Computed values

HSE03+SOC gives tetragonal AlNiRuNb (space group I-4m2) a density of electronic states g(E) within roughly 0.2 eV on either side of the Fermi level of 0.201 states/eV per atom and a mean magnitude of the group velocity on the Fermi surface of 2.640 10⁵ m/s.
WC gives AlB2-type hafnium diboride (uniaxial [11-20] strain of +3%) a density of electronic states g(E) within roughly 0.2 eV on either side of the Fermi level of 0.100 states/eV per atom.
SOGGA gives hexagonal Zr2Ta (space group P6/mmm) a density of electronic states g(E) within roughly 0.2 eV on either side of the Fermi level of 1.234 states/eV per atom, a mean magnitude of the group velocity on the Fermi surface of 3.321 10⁵ m/s, a shear modulus (VRH average) of 40.39 GPa, a Young's modulus (Voigt–Reuss–Hill average) of 110.0 GPa, an elastic modulus C11 of 194.2 GPa and an elastic modulus C12 of 125.5 GPa.
SCAN+rVV10 predicts that rhombohedral IrNaF6 (space group R-3) has a density of electronic states g(E) within roughly 0.2 eV on either side of the Fermi level of 0.929 states/eV per atom, a near-EF spin polarization of -100 % and a largest local spin magnetic moment μ_spin of 1.245 μB.
revTPSS gives cubic Sc3MgO (space group Pm-3m) (under +3% shear between [110] and [001]) a density of electronic states g(E) within roughly 0.2 eV on either side of the Fermi level of 0.542 states/eV per atom, an elastic strain energy of 3.831 meV per atom and a shearing stress (τ) of 2.292 GPa.
HSE06 gives orthorhombic AuRh2Mg3 (space group Cmmm) (with the lattice vectors of Mg3Rh2Ni) a density of electronic states g(E) within roughly 0.2 eV on either side of the Fermi level of 0.167 states/eV per atom.
LAK predicts that orthorhombic ordered TaW0.5Mo0.5As2 (space group Amm2) has a density of electronic states g(E) within roughly 0.2 eV on either side of the Fermi level of 0.375 states/eV per atom.
HSE06 gives cubic Co4NbSc (space group F-43m) (biaxial ε∥ = +1%, (110) plane) a density of electronic states g(E) within roughly 0.2 eV on either side of the Fermi level of 0.656 states/eV per atom, an elastic strain energy of 2.293 meV per atom and an average in-plane normal stress (+ tensile, − compressive) of 2.974 GPa.